Calculated properties

[PBEsol] MgCo₅ in P6̄2m, hexagonal: DOS within ~0.2 eV of EF = 0.979 states/eV per atom, DOS spin polarization near EF = -63.92 %, Voigt–Reuss–Hill shear modulus = 64.92 GPa, Young's modulus E in the Hill approximation = 170.3 GPa, c11 = 198.4 GPa, c12 = 94.43 GPa
[LDA] Ti₂RhZn in Fm3̄m, cubic: DOS within ~0.2 eV of EF = 1.118 states/eV per atom, average Fermi velocity = 2.382 10⁵ m/s
[BEEF-vdW] Zr2AlIn in I4/mmm, on the lattice of Zr2ZnIn: DOS within ~0.2 eV of EF = 0.726 states/eV per atom, average Fermi velocity = 4.300 10⁵ m/s
[SCAN+rVV10] YAg₄Al in F4̄3m, cubic, constrained to the YAg₄In lattice (remark: doubtful: the average over energy may be far from the value at the Fermi level itself, and can even change the other way): DOS within ~0.2 eV of EF = 0.163 states/eV per atom
[HSE06] BaAgSn in P6̄m2, hexagonal (remark: doubtful): DOS within ~0.2 eV of EF = 0.267 states/eV per atom
[HSE06] Nb₂GaC in R3m, rhombohedral: DOS within ~0.2 eV of EF = 0.325 states/eV per atom, average Fermi velocity = 5.843 10⁵ m/s
[r2SCAN] Zr₂CuAs₄ in P4̄m2, tetragonal, (001)-plane biaxial strain: +1.5%: DOS within ~0.2 eV of EF = 0.217 states/eV per atom, strain energy Es = 3.962 meV atom⁻¹, mean in-plane stress (negative in compression) = 2.315 GPa
[PBEsol] InGa₃NAs₃ in Amm2, orthorhombic: DOS within ~0.2 eV of EF = 0.228 states/eV per atom